Simulation summary

Cu₂Al in Cmcm; r2SCAN meta-GGA; ρλ product along the least favorable axis 10.3 ×10⁻¹⁶ Ω m²
SnGeS₂ in Pmm2; r2SCAN meta-GGA; ρλ product along the least favorable axis 549 ×10⁻¹⁶ Ω m²
CaRhPdAl₅ in Imm2; r2SCAN meta-GGA; ρλ product along the least favorable axis 17.9 ×10⁻¹⁶ Ω m²
Sc₆BiAs₂P₃ in C2/m; r2SCAN meta-GGA; ρλ product along the least favorable axis 54.0 ×10⁻¹⁶ Ω m²
SrRhCuIn in R3m; r2SCAN meta-GGA; ρλ product along the least favorable axis 33.0 ×10⁻¹⁶ Ω m²
La₅Cu₄AuAl₁₅ in I4mm; r2SCAN meta-GGA; ρλ product along the least favorable axis 30.4 ×10⁻¹⁶ Ω m²
HfTi₅Ru₆ in Immm; r2SCAN meta-GGA; ρλ product along the least favorable axis 26.1 ×10⁻¹⁶ Ω m²
Ti2Nb5Ru in Pbam; r2SCAN meta-GGA; ρλ product along the least favorable axis 13.6 ×10⁻¹⁶ Ω m²
La₃Ni₄Ge₄ in Immm; r2SCAN meta-GGA; ρλ product along the least favorable axis 27.1 ×10⁻¹⁶ Ω m²
Hf₃V₄Fe₂ in P1̄; r2SCAN meta-GGA; ρλ product along the least favorable axis 28.5 ×10⁻¹⁶ Ω m²; transport spin polarization -42 %
TiSnS₃ in P2₁/m; r2SCAN+rVV10; ρλ product along the least favorable axis 181 ×10⁻¹⁶ Ω m²
Sc₂Rh₄ZnIn in R3̄m; r2SCAN meta-GGA; ρλ product along the least favorable axis 17.6 ×10⁻¹⁶ Ω m²